Calculated properties

CsTlClI (P4mm), (110) surface, 10.6 Å film by LDA (remark: doubtful: it includes the strain energy of another functional's geometry) => surface formation energy 0.1 J/m^2
rhombohedral CuAl(11-20) surface (R-3m), 4.1 Å film by PBEsol => surface formation energy 1.5 J/m^2
tetragonal CuBiOTe(100) surface (P4/nmm), 4.0 Å film by PBEsol => surface formation energy 0.4 J/m^2
trigonal AuAgSn2(10-10) surface (P-3m1), 11.2 Å film by LDA => surface formation energy 0.8 J/m^2
L12 Ni3Fe(111) surface (Pm-3m), 8.1 Å film by r²SCAN (remark: doubtful: it includes the strain energy of another functional's geometry) => surface formation energy 2.3 J/m^2
tetragonal Sc3InN4(100) surface (I4/mmm), 4.5 Å film by PBEsol => surface formation energy 1.1 J/m^2
rhombohedral AlInN2(11-20) surface (R3m), 9.9 Å film by CHGNet 0.3.0 (machine-learned potential) => surface formation energy 0.8 J/m^2
LiH (Fm-3m), (110) surface, 9.9 Å film by PBE+D3 (remark: doubtful: it includes the strain energy of another functional's geometry) => surface formation energy 1.0 J/m^2
monoclinic HfTiSi4(001) surface (P2/c), 4.2 Å film by PBEsol => surface formation energy 2.1 J/m^2
ilmenite-type MgSnO3(11-20) surface (R-3), 10.6 Å film by SevenNet-0+D3(BJ) (machine-learned potential) => surface formation energy 1.7 J/m^2
orthorhombic Cd3SeS2(100) surface (Imm2), 6.3 Å film by r²SCAN+D3(BJ) (remark: doubtful: it includes the strain energy of another functional's geometry) => surface formation energy 0.6 J/m^2
rhombohedral Al2CS(11-20) surface (R-3m), 4.8 Å film by rev-vdW-DF2 => surface formation energy 1.9 J/m^2
Nb2CP (P63/mmc), (11-20) surface, 4.9 Å film by PBEsol => surface formation energy 2.7 J/m^2
face-centered cubic Pd(001) surface, 9.7 Å film by PBEsol => surface formation energy 1.9 J/m^2 [expt.: Pd (fcc, Fm-3m): mean surface energy = 2.1 J/m²]
wurtzite GaN (P63mc), (10-10) surface, 8.4 Å film by PBE+D3 (remark: doubtful: it includes the strain energy of another functional's geometry) => surface formation energy 1.9 J/m^2
orthorhombic AlBN2(010) surface (Pmc21), 5.0 Å film by PW91 (remark: doubtful: it includes the strain energy of another functional's geometry) => surface formation energy 2.6 J/m^2
orthorhombic SnGeO4(010) surface (Pmn21), 9.3 Å film by rigid-ion Morse (force field) => surface formation energy 2.3 J/m^2
GeSb2Se2Te2 (R-3m), (10-11) surface, 10.6 Å film by r²SCAN => surface formation energy 0.1 J/m^2
trigonal HfZrNbN3(11-20) surface (P3m1), 9.5 Å film by r²SCAN => surface formation energy 2.5 J/m^2
In2GaN3 (Cmc21), (100) surface, 10.4 Å film by PBE => surface formation energy 1.4 J/m^2
orthorhombic Cu2ClBr(010) surface (Pmc21), 13.2 Å film by PBEsol => surface formation energy -0.1 J/m^2
monoclinic CuTe2Br(010) surface (P21/c), 4.8 Å film by PBE => surface formation energy 0.2 J/m^2
fluorite-type SrF2(111) surface, 10.1 Å film by rSCAN (remark: doubtful: it includes the strain energy of another functional's geometry) => surface formation energy 0.5 J/m^2 [expt.: surface energy = 0.42 J/m² (single crystal, (111) face, cleavage)]
Mn (Fm-3m), (110) surface, 13.5 Å film by PBEsol (remark: doubtful) => surface formation energy 3.4 J/m^2